[PBE+D3(BJ)] Hf2Se6Zr (P-31m), free-standing 2D crystal, 2L: electron affinity (EA) = 5.1 eV
[DFT-LDA] YVS6 (Pm): average DOS within approximately ±0.2 eV of the Fermi level = 0.305 states/eV per atom
[r²SCAN+rVV10] (001)-oriented PdSi surface (Pmmn), 20.0 Å thin film: average DOS within approximately ±0.2 eV of the Fermi level = 0.191 states/eV per atom
[revTPSS] TaNbC2 (P-6), N substituting for C (next to 3 Nb and 2 Ta), 5.56% N (remark: doubtful: the cells may differ in a second way, such as a distortion that only some of them made, so their differences needn't come from the stated change): average DOS within approximately ±0.4 eV of the Fermi level = 0.471 states/eV per atom